DFT results

## rhombohedral KCa2InBr6 in R3
PBEsol results
lowest optical phonon at the zone centre (negative if imaginary): 37.42 cm⁻¹
mean electronic relative permittivity: 3.482
long-wavelength refractive index (mean over directions): 1.866
birefringence (extraordinary less ordinary index): -0.033